Calculated properties

With HSE, we obtain for a silicon dangling bond (three carbon neighbors) with added sulfur near the interface between SiO<sub>2</sub> and the polar faces of 4H-SiC (0.8 Å deep in 4H-SiC, interface 1, Si-face (0001) 4H-SiC/SiO<sub>2</sub>) (remark: one site in one model; the site was built around H, so may be tight; a lower structure may be missing; the passivant also bonds to other atoms; not checked against measurements) a passivation reaction energy (negative if exothermic) exchanging atoms with orthorhombic S8 (Fermi level at mid-gap of 4H-SiC) of 0.24 eV and a passivation reaction energy (negative if exothermic) from H2S, releasing H2 (Fermi level at mid-gap of 4H-SiC) of 0.66 eV.